In2SiS3 (P-1)
functional: r2SCAN and r2SCAN+rVV10
highest polar longitudinal frequency: 572 cm-1

KCeS2 (R-3m)
functional: r2SCAN+rVV10 and HSE06
static permittivity: 10.8

Ba2Ni(BO3)2 (C2/m)
functional: r2SCAN+U and HSE06
highest polar longitudinal frequency: 1329 cm-1

magnesium indium aluminum sulfide (MgInAlS4) (I-4)
functional: r2SCAN meta-GGA
strongest infrared line: 336 cm-1
strongest infrared line's intensity: 888 km/mol
total infrared intensity: 2724 km/mol
highest polar longitudinal frequency: 486 cm-1